PBEsol gives Ag2GeHgS2Te2 (space group C2, No. 5) (remark: without LO-TO splitting) a highest zone-center phonon frequency of 346 cm⁻¹.